HSE06 on r²SCAN geometries run on low-density a-InGaZnO4 model with ρ = 4.75 g·cm⁻³, O atom (bonded to 3 In; 3.22 Å from the defect) at interstitial H (charge +1; as a hydroxyl; nearest metals In at 2.8 Å, In at 2.8 Å, Ga at 2.8 Å, In at 2.9 Å and Ga at 2.9 Å) (remark: such values missed their lab check; a learned potential made the glass) finished: electric quadrupole coupling constant C_Q of the O-17 nucleus = 6.13 MHz